Computed values

ZrTiS4 (space group P21/m), (010) slab, 7.3 Å thick film | r²SCAN (remark: doubtful: it includes the strain energy of another functional's geometry) | specific surface energy: 0.61 J m⁻²
rock-salt ScSb (space group Fm-3m), (001) surface, 17.7 Å film | GGA-PBE | specific surface energy: 0.53 J m⁻²
CaLaCu4Ge4 (space group C2/m), (010) slab, 8.4 Å thick film | PET-OMAD-S (machine-learned potential) | specific surface energy: 1.15 J m⁻²
CaMgS2 (space group R-3m), (11-20) slab, 7.7 Å thick film | PET-MAD-S 1.6 (machine-learned potential) | specific surface energy: 0.93 J m⁻²
fcc Ir (space group Fm-3m), (001) surface, 9.6 Å film | GGA-PBEsol | specific surface energy: 3.34 J m⁻²
Al5P2As3 (space group I-4m2), (100) slab, 5.9 Å thick film | GGA-PBEsol | specific surface energy: 0.93 J m⁻²
thorium digermanide (ThGe2) (space group Cmmm), (100) slab, 4.0 Å thick film | r²SCAN+D3(BJ)-ATM (remark: doubtful: it includes the strain energy of another functional's geometry) | specific surface energy: 1.24 J m⁻²
Nb2TiC3 (space group Immm), (010) slab, 4.4 Å thick film | GGA-PBE | specific surface energy: 1.67 J m⁻²
RhPtO4 (space group Cmmm), (010) slab, 12.8 Å thick film | GGA-PBE (remark: doubtful: it includes the strain energy of another functional's geometry) | specific surface energy: 0.90 J m⁻²
YB2C2 (space group P4/mbm), (101) slab, 5.8 Å thick film | r²SCAN (remark: doubtful: it includes the strain energy of another functional's geometry) | specific surface energy: 2.01 J m⁻²
wolframite InTaO4 (space group P2/c), (001) surface, 10.3 Å film | BLYP (remark: doubtful: it includes the strain energy of another functional's geometry) | specific surface energy: 1.11 J m⁻²
BAl2P2As (space group Imm2), (100) surface, 3.7 Å film | r²SCAN | specific surface energy: 0.76 J m⁻²
TiNbRu2 (space group P4/mmm), (110) slab, 4.3 Å thick film | RPBE (remark: doubtful: it includes the strain energy of another functional's geometry) | specific surface energy: 2.05 J m⁻²
IGZO (InGaZnO4) (space group R3m), (11-20) slab, 8.2 Å thick film | PET-MAD-S 1.6 (machine-learned potential) | specific surface energy: 1.26 J m⁻²
Pt2Mo-type VNi2, (001) slab, 7.5 Å thick film | WC | specific surface energy: 3.40 J m⁻²
HfZrC2 (space group R-3m), (10-10) slab, 5.7 Å thick film | GGA-PBE | specific surface energy: 3.69 J m⁻²